Calculated properties

4H-SiC (space group P63mc), defect pair of B substituting for C and P substituting for C, 4H polytype, charge +1, spin 1/2, on the quasi-cubic site of C and the quasi-cubic site of C, about C1 symmetry, nucleus: Si with 2 C at 1.84 to 1.85 Å, 1 B at 1.93 Å and 1 P at 2.17 Å, 1.93 Å from the atom with the most spin by r2SCAN on HSE06 geometries (remark: the isotropic part lacks core polarization) -> ²⁹Si isotropic hf coupling (A_xx + A_yy + A_zz)/3 -20.4 MHz, silicon-29 dipolar hyperfine coupling constant (A∥ − A_iso)/2 -7.75 MHz
Si-I, defect pair of a substitutional Ga dopant and a Mn interstitial, charge +1, spin 5/2, about C3v symmetry, nucleus: Si with 4 Si at 2.34 to 2.36 Å, 4.86 Å from the atom with the most spin, mean of 3 alike by DD-PBE0 on HSE06 geometries (remark: the isotropic part lacks core polarization) -> ²⁹Si isotropic hf coupling (A_xx + A_yy + A_zz)/3 -4.05 MHz, silicon-29 dipolar hyperfine coupling constant (A∥ − A_iso)/2 -0.95 MHz
sinoite (Si2N2O), defect pair of C substituting for N and an O antisite on the N site, charge +1, spin 1/2, about C1 symmetry, nucleus: Si with 1 O at 1.61 Å, 2 N at 1.72 to 1.73 Å and 1 C at 1.81 Å, 1.81 Å from the atom with the most spin by PBEsol on HSE06 geometries (remark: the isotropic part lacks core polarization) -> ²⁹Si isotropic hf coupling (A_xx + A_yy + A_zz)/3 26.5 MHz, silicon-29 dipolar hyperfine coupling constant (A∥ − A_iso)/2 -0.92 MHz
β-Si3N4, Rh interstitial, charge -2, spin 1/2, about C3h symmetry, nucleus: Si with 4 N at 1.73 to 1.75 Å, 3.08 Å from the atom with the most spin, mean of 6 alike by DD-PBE0 on HSE06 geometries (remark: this charge is never the stable one; the isotropic part lacks core polarization) -> ²⁹Si isotropic hf coupling (A_xx + A_yy + A_zz)/3 2.48 MHz, silicon-29 dipolar hyperfine coupling constant (A∥ − A_iso)/2 -0.30 MHz
alpha-quartz SiO2, defect pair of Al substituting for Si and Hf substituting for Si, charge 0, spin 1/2, about C1 symmetry, nucleus: Si with 4 O at 1.60 to 1.62 Å, 4.75 Å from the atom with the most spin by DFT-HSE06 (remark: HSE06, which gave the structure, may spread the hole too far; the isotropic part lacks core polarization) -> ²⁹Si isotropic hf coupling (A_xx + A_yy + A_zz)/3 0.60 MHz, silicon-29 dipolar hyperfine coupling constant (A∥ − A_iso)/2 -0.13 MHz